Al$_4$CoNiRu$_2$ in P4mm
functional: LDA (VWN)
mean density of states in a window of roughly ±0.2 eV centred on E$_F$: 0.586 states/eV per atom

GaMgPt in P$\bar{6}$2m
functional: DFT-HSE06
mean density of states in a window of roughly ±0.2 eV centred on E$_F$: 0.214 states/eV per atom